DFT results

## a single Al adatom on Cu(100) under 3% of biaxial tension
PBEsol results
remark: the same calculation in r2SCAN+rVV10 missed its lab check on metal adatoms
adsorption energy from the free atom (negative if bound): -3.881 eV